Task: estimate the PBEsol ΔSCF on r2SCAN+rVV10 geometries result for a C atom (bonded to 2 H and 2 C) of intact adsorbed EtCOOH on clean Si(100)-p(2×2) with buckled dimers (coverage 0.85 per nm²) (remark: not checked against measurements).
Answer: core-level C 1s binding-energy shift (relative to C bonded to 2 H and 2 C in gaseous EtCOOH) -1.94 eV

Task: estimate the RPBE ΔSCF on r2SCAN+rVV10 geometries result for a C atom (bonded to 3 H and Al, and to Ru of the surface; one of 2 alike) of intact adsorbed AlMe2Cl on clean (0001) surface of ruthenium (coverage 0.99 per nm²) (remark: not checked against measurements; at best metastable, as a reacted form is lower).
Answer: core-level C 1s binding-energy shift (relative to C bonded to 3 H and Al in gaseous AlMe2Cl, after adding the adsorbate-free surface's work function) -1.57 eV